First-principles data

1. gas-phase Si2H5 fragmentation yielding SiH2 and SiH3: B2GP-PLYP-D3(BJ)//ωB97X-D3(BJ) (remark: not checked against measurements) BDE(0 K) 2.46 eV
2. vapor-phase elimination of atomic H from InH2I to give InHI: B2GP-PLYP-D3(BJ)//ωB97X-D3(BJ) (remark: not checked against measurements) BDE(0 K) 2.76 eV
3. the gas-phase dissociation GeF2Br2 → GeFBr2 + F: B2GP-PLYP-D3(BJ)//ωB97X-D3(BJ) (remark: not checked against measurements) BDE(0 K) 5.05 eV
4. the gas-phase dissociation WS2 → WS + S: CCSD(T)//ωB97X-D3(BJ) (remark: not checked against measurements; a ground state's spin is unsure) BDE(0 K) 5.05 eV
5. gas-phase dissociation SbH2(OEt) → SbH2 + OEt: PBE0-D3(BJ)//ωB97X-D3(BJ) (remark: not checked against measurements; a structure keeps a stray imaginary mode) BDE(0 K) 2.54 eV
6. gas-phase dissociation SiH3(CH2tBu) → SiH3 + CH2tBu: PBE0-D3(BJ)//ωB97X-D3(BJ) (remark: not checked against measurements) BDE(0 K) 3.47 eV
7. vapor-phase elimination of atomic F from TaHF4 to give TaHF3: ωB97M-V//ωB97X-D3(BJ) (remark: not checked against measurements) BDE(0 K) 6.01 eV
8. the gas-phase dissociation RhCp(NH3) → Rh(NH3) + Cp: PBE0-D3(BJ)//ωB97X-D3(BJ) (remark: not checked against measurements) BDE(0 K) 3.36 eV
9. gas-phase dissociation SiH2(OiPr) → SiH2 + OiPr: B2GP-PLYP-D3(BJ)//ωB97X-D3(BJ) (remark: not checked against measurements) BDE(0 K) 3.89 eV
10. vapor-phase elimination of atomic N from CF3CN to give CF3C, parent molecule: trifluoroacetonitrile: PBE0-D3(BJ)//ωB97X-D3(BJ) (remark: not checked against measurements) BDE(0 K) 9.20 eV
11. vapor-phase elimination of atomic F from RuF2(CO) to give RuF(CO): CCSD(T)//ωB97X-D3(BJ) (remark: not checked against measurements) BDE(0 K) 4.21 eV
12. the gas-phase dissociation WCl5(OiPr) → WCl4(OiPr) + Cl: B2GP-PLYP-D3(BJ)//ωB97X-D3(BJ) (remark: not checked against measurements) BDE(0 K) 2.51 eV
13. gas-phase dissociation RuMeCl → RuMe + Cl: CCSD(T)//ωB97X-D3(BJ) (remark: not checked against measurements; a ground state's spin is unsure) BDE(0 K) 3.75 eV
14. the gas-phase dissociation Ga(OAc)2 → Ga(OAc) + OAc: ωB97M-V//ωB97X-D3(BJ) (remark: not checked against measurements) BDE(0 K) 2.30 eV
15. gas-phase dissociation CuH(dmap) → Cu(dmap) + H, dmap: 1-dimethylamino-2-propoxo: B2GP-PLYP-D3(BJ)//ωB97X-D3(BJ) (remark: not checked against measurements; the double hybrid and the other functionals disagree) BDE(0 K) 1.65 eV
16. gas-phase dissociation CNMe → CN + CH3, parent molecule: methyl isocyanide: r2SCAN-D4//ωB97X-D3(BJ) (remark: not checked against measurements) BDE(0 K) 4.01 eV
17. gas-phase dissociation Si(O)MeCl → SiOCl + CH3: B2GP-PLYP-D3(BJ)//ωB97X-D3(BJ) (remark: not checked against measurements) BDE(0 K) 3.59 eV
18. vapor-phase elimination of atomic O from TaO2F to give TaOF: B2GP-PLYP-D3(BJ)//ωB97X-D3(BJ) (remark: not checked against measurements) BDE(0 K) 6.94 eV
19. gas-phase dissociation Ta(NtBu)Br2 → TaBr2 + NtBu: PBE0-D3(BJ)//ωB97X-D3(BJ) (remark: not checked against measurements; a ground state's spin is unsure) BDE(0 K) 6.07 eV
20. gas-phase dissociation Hhfac → CF3C(O)CHC(CF2)OH + F, parent molecule: hexafluoroacetylacetone (enol): PBE0-D3(BJ)//ωB97X-D3(BJ) (remark: not checked against measurements) BDE(0 K) 4.59 eV
21. gas-phase Ru(CO)2 fragmentation yielding Ru(CO) and CO: CCSD(T)//ωB97X-D3(BJ) (remark: not checked against measurements) BDE(0 K) 1.90 eV
22. vapor-phase elimination of atomic Cl from ZnClBr to give ZnBr: ωB97M-V//ωB97X-D3(BJ) (remark: not checked against measurements) BDE(0 K) 4.37 eV
23. gas-phase dissociation GaMe(NH2) → Ga(NH2) + CH3: PBE0-D3(BJ)//ωB97X-D3(BJ) (remark: not checked against measurements) BDE(0 K) 1.15 eV
24. vapor-phase elimination of atomic F from IF6 to give IF5: ωB97M-V//ωB97X-D3(BJ) (remark: not checked against measurements) BDE(0 K) 1.04 eV